Simulation summary

At the r2SCAN level, GaAl3O6 (R-3) (R-3 order with 12% unlike pairs) (remark: doubtful: it includes the strain energy of another functional's geometry) shows an energy relative to the R3 order of 1.226 meV/atom.